Simulation summary

DFT (r2SCAN) run on YNbSi (P4/nmm), (100) surface, 13.9 Å film finished: E_vac − EF = 3.72 eV
HSEsol run on Sc₅Co (110) (C2/m, no. 12), film thickness 12.4 Å finished: E_vac − EF = 2.88 eV
hybrid DFT (HSE06) run on Pt₆AuCu₅ (010) (Immm, no. 71), film thickness 10.9 Å finished: E_vac − EF = 5.31 eV
DFT (PBEsol) run on V₅W₄Cr (110) (P4/mmm, no. 123), film thickness 4.3 Å finished: E_vac − EF = 4.75 eV
DFT-LDA run on ZrSn₂S₂Se₄, substitutional P impurity at the Se site (site 4 of 4) in a sheet, 1 out of 12 (remark: doubtful) finished: E_vac − EF = 6.30 eV
DFT (PBEsol) run on Mg4Rh2Ag3 (P-3m1), (0001) surface, 8.4 Å film finished: E_vac − EF = 4.22 eV
DFT (r2SCAN) run on HfTi₂Se (010) (Cmcm, no. 63), film thickness 14.6 Å finished: E_vac − EF = 3.63 eV
r2SCAN+SOC run on ordered Ga₀.₄Al₀.₆ (101̄1) (R3̄m, no. 166), film thickness 7.5 Å finished: E_vac − EF = 4.28 eV
DFT-LDA run on ordered WSe₀.₅Te₁.₅ (Pm, no. 6), 2D form, N = 4 layers (remark: doubtful) finished: E_vac − EF = 4.60 eV
vdW-DF-C09 run on Pd₂Au₃CuSn₆ (110) (C2/m, no. 12), film thickness 8.2 Å finished: E_vac − EF = 4.42 eV
hybrid DFT (HSE06) run on Hf₅MoN₆ (101̄0) (P6̄2m, no. 189), film thickness 9.2 Å finished: E_vac − EF = 3.79 eV
DFT (PBEsol) run on V₃S₂, substitutional Ti impurity at the vanadium site (13-fold site) in a sheet, Ti doping level: 16.7% (remark: doubtful) finished: E_vac − EF = 4.29 eV
DFT (r2SCAN) run on Zr3Se4Te2, neutral Se vacancy (site 2 of 2) in a sheet, 27-atom cell finished: E_vac − EF = 4.78 eV
r2SCAN+D3(BJ)+SOC run on Mo2Ru4CuAl (R-3m), (11-20) surface, 10.6 Å film finished: E_vac − EF = 4.81 eV
mBEEF run on Zr₄PtSi (101) (P4/mcc, no. 124), film thickness 8.3 Å finished: E_vac − EF = 3.60 eV
DFT (PBEsol) run on Y2Zn2Al, (100) film, about 10 Å thick (on the ordered crystal's own axes), with La for the outermost Y finished: E_vac − EF = 2.71 eV